{"compound": "C8H10ClN3O", "space_group": "P-1", "system": "at 1 GPa", "method": "rVV10", "lowest ω_opt(Γ) (< 0 if imaginary) [1/cm]": 50.72}
{"compound": "C18H12BrN3O3", "space_group": "P-1", "method": "DFT (LDA)", "remark": "doubtful: it includes the strain energy of another functional's geometry", "E_form [eV per atom]": -0.16}
{"compound": "HfZr2Ru4Ge2Si2", "space_group": "Immm", "method": "HSEsol", "density of electronic states g(E) within roughly 0.4 eV on either side of the Fermi level [states/eV per atom]": 0.399}
{"compound": "Zr6SiP2", "space_group": "P-62m", "method": "AM05", "remark": "doubtful: it includes the strain energy of another functional's geometry", "E_form [eV per atom]": -1.02}